At the r2SCAN+rVV10 level, the (001) surface of PtPd4Cu4 (space group I4/mmm) (3.7 Å film) shows a density of states within about 0.2 eV of the Fermi energy of 0.972 states/eV per atom.
At the DFT-PBEsol level, a monoclinic Ni4Pd(001) slab (space group C2/m, #12) (15.9 Å thick film) shows a mean nearest-neighbour distance of 2.432 Å, a film thickness (nucleus to nucleus) of 14.77 Å and a closest atom–atom distance of 2.409 Å.